crystal & space group & theory & result \\
\hline
LiOH & P4/nmm, tetragonal & r2SCAN+rVV10 & magnetic moment per atom 0.00 μB per atom \\
Sc$_2$Hf & P$\bar{6}$m2, hexagonal & r2SCAN meta-GGA & formation energy from the elements 0.13 eV per atom \\